DFT results

compound & symmetry & case & functional & result \\
\hline
Mg5Zn3Se8 & Cmm2 & Bi substituting for Zn (site 2 of 2), 1 in 6 & HSE06 & theoretical maximum bandgap in the neighbourhood of the Fermi energy 0.921 eV; theoretical occupied-unoccupied gap 0.877 eV; net spin magnetisation per cell 1 Bohr magnetons; largest on-site spin moment 0.328 Bohr magnetons \\
tetragonal InAl$_3$Sb$_4$ & I$\bar{4}$2m & - & PBEsol & theoretical maximum bandgap in the neighbourhood of the Fermi energy 0.944 eV; theoretical occupied-unoccupied gap 0.944 eV \\
tetragonal Na$_2$TlPS$_4$ & I$\bar{4}$2m & neutral Na vacancy defect (Vac$_{\mathrm{Na}}$), supercell of 32 atoms & r²SCAN & theoretical maximum bandgap in the neighbourhood of the Fermi energy 3.033 eV; theoretical occupied-unoccupied gap 0.000 eV \\
tetragonal In$_2$Ga$_2$AlN$_5$ & I$\bar{4}$m2 & neutral Ga-on-In antisite (Ga$_{\mathrm{In}}$), supercell of 50 atoms & RS-DDH & theoretical maximum bandgap in the neighbourhood of the Fermi energy 2.099 eV; theoretical occupied-unoccupied gap 2.099 eV \\